Simulation summary

According to LC-ωPBE-D3(BJ)/SMD//B3LYP-D4, the aqueous cleavage of the Si-Cl bond of Si(SiH3)3-Cl (a cluster model of silicon after a halogen's etch) by NH3 (3 further explicit waters, etchant at 1 mol/L, associative path) (remark: this method missed its lab check; the change with temperature is unreliable; rough, as its top isn't a saddle) has a log₁₀(k_TST/s⁻¹) per bond (80 °C, [etchant] = 1 M) of 5.2.

At the DLPNO-CCSD(T)/CBS//B3LYP-D4 plus ωB97M-V/SMD solvation level, F⁻ attack on Ge(OH)₃-OH with Ge–O bond breaking in aqueous medium (3 additional explicit water molecules, 1 M etchant, associative mechanism) (remark: this method missed its lab check; the change with temperature is unreliable) shows a log₁₀(k_TST/s⁻¹) per bond (80 °C, [etchant] = 1 M) of -0.4.

According to ωB97M-V/C-PCM//B3LYP-D4, the attack of HF(aq) that breaks the Si–N bond of SiF₃-N(SiH₃)₂ (a cluster representing silicon nitride) (no added explicit water, 1 mol L⁻¹ etchant, associative reaction path) (remark: this method missed its lab check; the change with temperature is unreliable; ωB97M-V's Si-N barriers are far below those from measured etch rates) has a log₁₀(k_TST/s⁻¹) per bond (80 °C, [etchant] = 1 M) of -2.8.

At the ωB97M-V/C-PCM//B3LYP-D4 level, Si-Si bond scission of SiH₃-SiH₃ by water in aqueous solution (silicon cluster model) (pure water, 4 explicit water molecules added, via the associative pathway) (remark: this method missed its lab check; the change with temperature is unreliable) shows a per-bond log10 TST rate (rate in s⁻¹) in water alone at T = 80 °C of -9.2 and a per-bond log10 TST rate (rate in s⁻¹) in water alone at T = 160 °C of -6.6.

According to DLPNO-CCSD(T)/CBS//B3LYP-D4 plus ωB97M-V/SMD solvation, the wet-chemical oxidation of the Si-H bond of SiF₃-H by H₂O₂ with added HCl in aqueous solution (nonconcerted oxidation, 3 additional explicit H₂O, 1 M preformed etchant complex) (remark: this method missed its lab check; the change with temperature is unreliable) has a base-10 logarithm of the per-bond Eyring rate in s⁻¹ at 80 °C and a pre-associated etchant concentration of 1 mol L⁻¹ of -2.4.

According to ωB97M-V/C-PCM//B3LYP-D4, H₃PO₄-promoted Si–O bond cleavage by water in the titanium silicate cluster SiF₃-OTi(OH)₃ in aqueous solution (3 additional explicit water molecules, 1 M etchant, associative mechanism) (remark: this method missed its lab check; the change with temperature is unreliable; the metal has fewer neighbors than in many solids, so may react far more easily than its film; the metal may hold too few waters; forms with a further bridge, which can be much lower, were left out) has a log₁₀(k_TST/s⁻¹) per bond (80 °C, [etchant] = 1 M) of 3.3 and a log₁₀(k_TST/s⁻¹) per bond (160 °C, [etchant] = 1 M) of 3.8.

At the ωB97M-V/C-PCM//B3LYP-D4 level, the aqueous cleavage of the Si-O bond of Si(OSiH3)(OH)2-OSiH3 (a cluster model of SiO2) by F⁻ (4 further explicit waters, etchant at 1 mol/L, associative path) (remark: this method missed its lab check; the change with temperature is unreliable) shows a log₁₀(k_TST/s⁻¹) per bond (80 °C, [etchant] = 1 M) of 2.9.

According to ωB97M-V/C-PCM//B3LYP-D4, the aqueous cleavage of the Si-N bond of Si(OPO(OH)2)(OH)2-NHSiH3 (a cluster model of nitride in phosphoric acid) by H3PO4 with H3O⁺ (1 M pre-complexed etchant, +3 explicit H2O, associative route) (remark: this method missed its lab check; the change with temperature is unreliable; ωB97M-V's Si-N barriers are far below those from measured etch rates) has a base-10 logarithm of the per-bond Eyring rate in s⁻¹ at 80 °C and a pre-associated etchant concentration of 1 mol L⁻¹ of 6.2 and a base-10 logarithm of the per-bond Eyring rate in s⁻¹ at 160 °C and a pre-associated etchant concentration of 1 mol L⁻¹ of 5.2.

At the PBE0-D3(BJ)/SMD//B3LYP-D4 level, the aqueous cleavage of the Si-H bond of Si-H at a corner of a ten-atom cage cut from silicon and capped with H, as on a (111) face (a cluster model of silicon) by F⁻ with NH4⁺ (1 M pre-complexed etchant, +3 explicit H2O, associative route) (remark: this method missed its lab check; the change with temperature is unreliable) shows a base-10 logarithm of the per-bond Eyring rate in s⁻¹ at 80 °C and a pre-associated etchant concentration of 1 mol L⁻¹ of -7.1.

At the ωB97M-V/C-PCM//B3LYP-D4 level, aqueous-phase scission of the aluminum–oxygen bond in AlF₂(H₂O)-OAl(OH)₂(H₂O) (a molecular model for Al₂O₃) by the OH⁻ ion (3 extra explicit H2O, [etchant] = 1 M, hydrolysis pathway) (remark: this method missed its lab check; the change with temperature is unreliable; the metal has fewer neighbors than in many solids, so may react far more easily than its film; the metal may hold too few waters; ωB97M-V's barriers on metals are below measured ones; forms with a further bridge, which can be much lower, were left out) shows a log₁₀(k_TST/s⁻¹) per bond (80 °C, [etchant] = 1 M) of 10.6.

At the ωB97M-V/C-PCM//B3LYP-D4 level, the aqueous cleavage of the Si-N bond of Si(OPO(OH)2)(OH)2-NHSiH3 (a cluster model of nitride in phosphoric acid) by HF2⁻ with NH4⁺ (1 M pre-complexed etchant, +3 explicit H2O, associative route) (remark: this method missed its lab check; the change with temperature is unreliable; ωB97M-V's Si-N barriers are far below those from measured etch rates) shows a base-10 logarithm of the per-bond Eyring rate in s⁻¹ at 80 °C and a pre-associated etchant concentration of 1 mol L⁻¹ of 6.6.

According to ωB97M-V/C-PCM//B3LYP-D4, HF attack on cluster-modeled low-k organosilicate (Si(CH₃)(OH)₂-OSiH₃) in water with Si-O bond rupture (no added explicit water, 1 mol L⁻¹ etchant, associative reaction path) (remark: this method missed its lab check; the change with temperature is unreliable) has a log₁₀(k_TST/s⁻¹) per bond (80 °C, [etchant] = 1 M) of -3.2.